Simulation summary

orthorhombic copper nickel oxide (Cu₃NiO₆) in Cmmm, no. 65 was studied in r²SCAN (remark: the magnetic order is undecided), where its net magnetization equals 0.22 μB per atom.
tetragonal CuGaSi₂As₄ in I4̄, no. 82 was studied in r²SCAN, where its cell volume per atom equals 21.0 Å3/atom.
cubic zirconium rhenium oxide (Zr₃Re₃O) in Fd3̄m, no. 227 was studied in r²SCAN, where its cell volume per atom equals 16.3 Å3/atom.
The (312) surface plane of tetragonal NiCuAl₄ intermetallic in P4/mmm, no. 123 (spin-restricted) was studied in r²SCAN, where its E_surf equals 1.52 J m-2.